Ca2Mg3Sn4 (Cmce) by r2SCAN -> reflectivity for light of wavelength 450 nm 55 %, reflectivity for light of wavelength 550 nm 51 %, reflectivity for light of wavelength 633 nm 51 %, reflectivity for light of wavelength 650 nm 52 %
AuC3Ta4 (P63/mmc, #194) by r2SCAN -> reflectivity for light of wavelength 450 nm 55 %, reflectivity for light of wavelength 550 nm 56 %, reflectivity for light of wavelength 633 nm 55 %, reflectivity for light of wavelength 650 nm 56 %
Rh2SnSr2 (C2/c, #15) by r2SCAN -> reflectivity for light of wavelength 450 nm 49 %, reflectivity for light of wavelength 550 nm 53 %, reflectivity for light of wavelength 633 nm 55 %, reflectivity for light of wavelength 650 nm 55 %
Cu4Mg5Rh (P4/mmm, #123) by r2SCAN -> reflectivity for light of wavelength 450 nm 74 %, reflectivity for light of wavelength 550 nm 74 %, reflectivity for light of wavelength 633 nm 77 %, reflectivity for light of wavelength 650 nm 77 %
C2Mn3Sc (Amm2, #38) by r2SCAN -> reflectivity for light of wavelength 450 nm 46 %, reflectivity for light of wavelength 550 nm 48 %, reflectivity for light of wavelength 633 nm 49 %, reflectivity for light of wavelength 650 nm 49 %
AlLa2Ru2 (Cmce, #64) by r2SCAN -> reflectivity for light of wavelength 450 nm 54 %, reflectivity for light of wavelength 550 nm 55 %, reflectivity for light of wavelength 633 nm 56 %, reflectivity for light of wavelength 650 nm 56 %
RhTaZr2 (P4/mmm, #123) by r2SCAN -> reflectivity for light of wavelength 450 nm 49 %, reflectivity for light of wavelength 550 nm 58 %, reflectivity for light of wavelength 633 nm 61 %, reflectivity for light of wavelength 650 nm 61 %
C2TeY4 (R-3m, #166) by r²SCAN+rVV10 -> reflectivity for light of wavelength 450 nm 35 %, reflectivity for light of wavelength 550 nm 34 %, reflectivity for light of wavelength 633 nm 35 %, reflectivity for light of wavelength 650 nm 35 %
La6SnZn5 (Cmmm, #65) by r2SCAN -> reflectivity for light of wavelength 450 nm 53 %, reflectivity for light of wavelength 550 nm 61 %, reflectivity for light of wavelength 633 nm 60 %, reflectivity for light of wavelength 650 nm 60 %
IrRh6Ti (Fm-3m, #225) by r2SCAN -> reflectivity for light of wavelength 450 nm 72 %, reflectivity for light of wavelength 550 nm 73 %, reflectivity for light of wavelength 633 nm 78 %, reflectivity for light of wavelength 650 nm 77 %
CsCl-type RuTa by r2SCAN -> reflectivity for light of wavelength 450 nm 54 %, reflectivity for light of wavelength 550 nm 46 %, reflectivity for light of wavelength 633 nm 41 %, reflectivity for light of wavelength 650 nm 41 %
SrCaAgGe (F-43m) by r2SCAN -> reflectivity for light of wavelength 450 nm 53 %, reflectivity for light of wavelength 550 nm 50 %, reflectivity for light of wavelength 633 nm 56 %, reflectivity for light of wavelength 650 nm 56 %
C2LaW (Pnma, #62) by r2SCAN -> reflectivity for light of wavelength 450 nm 41 %, reflectivity for light of wavelength 550 nm 42 %, reflectivity for light of wavelength 633 nm 45 %, reflectivity for light of wavelength 650 nm 45 %
Ga7La2Mg (P-4m2, #115) by r2SCAN -> reflectivity for light of wavelength 450 nm 61 %, reflectivity for light of wavelength 550 nm 60 %, reflectivity for light of wavelength 633 nm 59 %, reflectivity for light of wavelength 650 nm 59 %
La2Ir3PdSb4 (P-4m2) by r2SCAN -> reflectivity for light of wavelength 450 nm 39 %, reflectivity for light of wavelength 550 nm 40 %, reflectivity for light of wavelength 633 nm 40 %, reflectivity for light of wavelength 650 nm 42 %
Ag2Br6Sb (Pnnm, #58) by r²SCAN+rVV10 -> reflectivity for light of wavelength 450 nm 18 %, reflectivity for light of wavelength 550 nm 17 %, reflectivity for light of wavelength 633 nm 15 %, reflectivity for light of wavelength 650 nm 14 %
Au5Cu2La5 (C2/m, #12) by r2SCAN -> reflectivity for light of wavelength 450 nm 43 %, reflectivity for light of wavelength 550 nm 59 %, reflectivity for light of wavelength 633 nm 65 %, reflectivity for light of wavelength 650 nm 66 %
GaPdY2 (P4/mmm, #123) by r2SCAN -> reflectivity for light of wavelength 450 nm 44 %, reflectivity for light of wavelength 550 nm 52 %, reflectivity for light of wavelength 633 nm 55 %, reflectivity for light of wavelength 650 nm 55 %
Sr4MgFe3O12 (Im-3m) by r²SCAN+U -> reflectivity for light of wavelength 450 nm 43 %, reflectivity for light of wavelength 550 nm 27 %, reflectivity for light of wavelength 633 nm 21 %, reflectivity for light of wavelength 650 nm 20 %
parkerite (Bi2Ni3S2) by r2SCAN -> reflectivity for light of wavelength 450 nm 50 %, reflectivity for light of wavelength 550 nm 50 %, reflectivity for light of wavelength 633 nm 52 %, reflectivity for light of wavelength 650 nm 53 %
Ti6V7 (R-3m, #166) by r2SCAN -> reflectivity for light of wavelength 450 nm 62 %, reflectivity for light of wavelength 550 nm 64 %, reflectivity for light of wavelength 633 nm 63 %, reflectivity for light of wavelength 650 nm 63 %
La2PdPt (Amm2, #38) by r2SCAN -> reflectivity for light of wavelength 450 nm 43 %, reflectivity for light of wavelength 550 nm 44 %, reflectivity for light of wavelength 633 nm 51 %, reflectivity for light of wavelength 650 nm 50 %
Ge3NTi5 (P63/mcm, #193) by r2SCAN -> reflectivity for light of wavelength 450 nm 46 %, reflectivity for light of wavelength 550 nm 48 %, reflectivity for light of wavelength 633 nm 50 %, reflectivity for light of wavelength 650 nm 50 %
CaPtRhY (F-43m, #216) by r2SCAN -> reflectivity for light of wavelength 450 nm 47 %, reflectivity for light of wavelength 550 nm 53 %, reflectivity for light of wavelength 633 nm 61 %, reflectivity for light of wavelength 650 nm 64 %
BaGa2In4 (Cmmm, #65) by r2SCAN -> reflectivity for light of wavelength 450 nm 73 %, reflectivity for light of wavelength 550 nm 72 %, reflectivity for light of wavelength 633 nm 73 %, reflectivity for light of wavelength 650 nm 73 %
LiEu2Ge3 (Pnnm) by r2SCAN -> reflectivity for light of wavelength 450 nm 40 %, reflectivity for light of wavelength 550 nm 40 %, reflectivity for light of wavelength 633 nm 39 %, reflectivity for light of wavelength 650 nm 39 %
In3IrSc3Si2 (P-62m, #189) by r2SCAN -> reflectivity for light of wavelength 450 nm 52 %, reflectivity for light of wavelength 550 nm 46 %, reflectivity for light of wavelength 633 nm 49 %, reflectivity for light of wavelength 650 nm 50 %
Mg3Rh3In (R-3m) by r2SCAN -> reflectivity for light of wavelength 450 nm 56 %, reflectivity for light of wavelength 550 nm 59 %, reflectivity for light of wavelength 633 nm 59 %, reflectivity for light of wavelength 650 nm 59 %
Al3CoHf3Si2 (P-62m, #189) by r2SCAN -> reflectivity for light of wavelength 450 nm 51 %, reflectivity for light of wavelength 550 nm 52 %, reflectivity for light of wavelength 633 nm 53 %, reflectivity for light of wavelength 650 nm 54 %
Pd7Si2Sn (I4/mmm, #139) by r2SCAN -> reflectivity for light of wavelength 450 nm 54 %, reflectivity for light of wavelength 550 nm 56 %, reflectivity for light of wavelength 633 nm 58 %, reflectivity for light of wavelength 650 nm 58 %
SrMg5Ge2 (Immm) by r2SCAN -> reflectivity for light of wavelength 450 nm 56 %, reflectivity for light of wavelength 550 nm 58 %, reflectivity for light of wavelength 633 nm 55 %, reflectivity for light of wavelength 650 nm 54 %
B2Hf2Ti (Immm, #71) by r2SCAN -> reflectivity for light of wavelength 450 nm 48 %, reflectivity for light of wavelength 550 nm 53 %, reflectivity for light of wavelength 633 nm 51 %, reflectivity for light of wavelength 650 nm 52 %